First-principles data

[optB86b-vdW] MnGaSi (space group I4/mmm): formation energy = -0.3 eV/atom
[PET-OMAD-S+D3(BJ) (machine-learned potential)] Ag8Te3Se (space group P1): bulk modulus K = 60 GPa